Task: estimate the PET-OMat-S (machine-learned potential) result for Nb3TaCo12 (P4/mmm).
Answer: cell volume per atom 12.1 A^3/atom

Q: What does HSE06@PBE give for HfZrO4 (P-4m2) (+2% biaxial strain in the (001) plane)?
A: The computed energy gap is 5.88 eV.